Mg₂B₂₄C (space group P4̄n2, no. 118) | r²SCAN (remark: signs depend on the cell's orientation) | electronic contribution to the Pockels coefficient r13: -0.35 pm/V | electronic contribution to the Pockels coefficient r51: -0.36 pm/V
Mg₄B₆O₁₂S (space group I4̄3m, no. 217), T = 300 K | r²SCAN | phonon frequency at which cumulative κ_lat reaches 50% of the total: 85 1/cm | phonon frequency at which cumulative κ_lat reaches 90% of the total: 268 1/cm